{"formula": "HfO2", "sg": "Pbca", "case": "(001) surface, 15.1 Å film", "observed": "bulk HfO2 (monoclinic, P21/c): band gap 5.7 eV", "xc": "HSE06@PBE", "theoretical Eg [eV]": 5.1}
{"formula": "Sr2AgAuBi2", "sg": "P-6m2", "case": "(11-20) surface, 4.9 Å film", "xc": "HSE06+D3(BJ)", "theoretical Eg [eV]": 1.1}